Simulation summary

Crystal  Space group  System  Method  Result
HfTiS2Se2  Pm  sheet, 2 layers  PBE+D3(BJ)  mean nearest-neighbour distance 2.493 Å; separation of the outermost nuclei along the surface normal 9.084 Å; mean interlayer spacing ⟨d⟩ 5.894 Å
SrPtZnGa  R3m  (11-20) surface, 8.7 Å film  PBEsol  mean nearest-neighbour distance 2.646 Å; film thickness (nucleus to nucleus) 6.915 Å; shortest interatomic distance d_min 2.462 Å
ZrTiSi4  F222  (110) surface, 8.5 Å film  PBEsol  mean nearest-neighbour distance 2.535 Å; film thickness (nucleus to nucleus) 7.574 Å; shortest interatomic distance d_min 2.451 Å
ordered PbSe0.8Te0.2  C2/m, no. 12  (100) surface, 12.6-Å-thick slab  PBEsol  mean nearest-neighbour distance 2.890 Å; film thickness (nucleus to nucleus) 11.17 Å; shortest interatomic distance d_min 2.802 Å